Calculated properties

DFT (PBEsol) gives KSnI2Br (space group Amm2) an electron band mass of 0.11 m_0.
DFT (PBE) gives Li2CdZnP2 (space group #160) an electron band mass of 0.10 m_0.
r2SCAN meta-GGA gives Cd3Hg2ZnTe6 (space group P3m1) an electron band mass of 0.05 m_0.
DFT-LDA predicts that AlInO3 (space group #161) has an electron band mass of 0.30 m_0.
r2SCAN meta-GGA predicts that silica (SiO2) (space group #9) (uniaxially strained by -2.4% along [010]) has an electron band mass of 0.54 m_0. As measured, SiO2 (amorphous) has an electron mass of 0.5 m_e (film, tunnelling effective mass, thermally grown thin oxide, Fowler-Nordheim tunnelling).
DFT (PBE) gives Sc2InAlN4 (space group C2/m) (+3% shear strain between [100] and [010]) an electron band mass of 0.63 m_0.
rev-vdW-DF2 gives α-magnesium sulfate (biaxially strained by -1% in the (001) plane) an electron band mass of 0.49 m_0.
DFT (PBEsol) predicts that InGaAl2P4 (space group #6) (uniaxially strained by -0.75% along [010]) (remark: doubtful) has an electron band mass of 0.26 m_0.
mBJ predicts that MgCd2Zn2S5 (space group R3m) (at 6 GPa) has an electron band mass of 0.29 m_0.
DFT (PBE) gives KCa4AsO3 (space group #187) (biaxially strained by -2% in the (10-10) plane) an electron band mass of 0.40 m_0.
DFT-LDA predicts that alpha-tin selenide (space group #62) (uniaxially strained by +0.75% along [010]) (remark: doubtful) has an electron band mass of 0.13 m_0.
DFT (PBE) predicts that ordered Hf0.75Zr0.25O2 (space group #115) (biaxially strained by -1.2% in the (001) plane) has an electron band mass of 1.11 m_0.
mBJ predicts that Sc2BiAlO6 (space group #187) (remark: doubtful) has an electron band mass of 2.80 m_0.
PBE+D3(BJ) gives AgBiO2 (space group #166) an electron band mass of 0.43 m_0.
DFT (PBEsol) predicts that Cs3BrI2 (space group C2/m) (+3% biaxial strain in the (010) plane) has an electron band mass of 0.29 m_0.
vdW-DF predicts that ordered In0.5Al1.5O3 (space group #146) has an electron band mass of 0.35 m_0.